Calculated properties

- Ru3IrO8 (P2/m): GFN1-xTB (tight binding) K0 171 GPa